monoclinic hafnium oxide in P21/c, no. 14, pair made of carbon substituting for oxygen and a missing oxygen atom, charge +1, spin 1/2, on the O site with 4 Hf at a mean 2.20 Å and the O site with 3 Hf at a mean 2.08 Å, about C1 symmetry, nucleus: O with 3 Hf at 2.01 to 2.17 Å, 3.03 Å from the atom with the most spin by DD-PBE0 on HSE06 geometries (remark: this charge is never the stable one) => ¹⁷O hyperfine coupling (Axx + Ayy + Azz)/3 -4.20 MHz, A_dip(¹⁷O) (A∥ = A_iso + 2A_dip) -3.66 MHz, ¹⁷O quadrupole coupling constant 0.90 MHz, atomic spin population (Voronoi partitioning) 0.021 electrons
α-quartz SiO2 in P3221, Pb on Si's site, charge +1, spin 1/2, about C1 symmetry, nucleus: O with 2 Si at 1.59 to 1.64 Å, 2.49 Å from the atom with the most spin by HSE06 (remark: HSE06, which gave the structure, may spread the hole too far) => ¹⁷O hyperfine coupling (Axx + Ayy + Azz)/3 -4.27 MHz, A_dip(¹⁷O) (A∥ = A_iso + 2A_dip) -15.1 MHz, ¹⁷O quadrupole coupling constant -4.87 MHz, EFG asymmetry parameter η 0.52, atomic spin population (Voronoi partitioning) 0.082 electrons, integrated s spin density inside the atomic PAW sphere 0.001 electrons